Compound  Space group  Method  Result
trigonal LiBaYBr₆  P-31c  r²SCAN + SOC  valence-band spin-splitting energy 0.00 meV; VB spin-splitting coefficient α 0.00 eV Å; conduction-band spin splitting Δc 0.00 meV; CB spin-splitting coefficient α 0.00 eV Å
YRuRhB2  I-4m2  DFT (r2SCAN)  ħω_p 2.60 eV; √⟨v_F²⟩ 5.49 ×10⁵ m/s; product of resistivity and mean free path 41.6 ×10⁻¹⁶ Ω m²; plasma frequency along the direction where it is lowest 1.85 eV; largest intraband plasma frequency 2.91 eV; resistivity × MFP along the best axis 35.0 ×10⁻¹⁶ Ω m²